1. Li3Ti3Ta5Ir8Si8 (Amm2): DFT-HSE06 bulk modulus K at the HSE06 level 216 GPa, elastic shear modulus μ at the HSE06 level 104 GPa, HSE06 Young's modulus 268 GPa
2. HfTa2Co2CuInSn2 (Imm2): DFT-HSE06 bulk modulus K at the HSE06 level 155 GPa, elastic shear modulus μ at the HSE06 level 87 GPa, HSE06 Young's modulus 219 GPa